{"compound": "KBiSTe", "space_group": "R3m", "method": "PET-OMat-S+D3(BJ) (machine-learned potential)", "volume [Å3/atom]": 31.1}